compound  space group  case  functional  remark  m$_h$* (harmonic average over directions) [m_e]
monoclinic Y$_3$In$_2$Al$_2$GaN$_8$  Cm  [100] axis strained uniaxially by +2.4%  r2SCAN  doubtful  0.703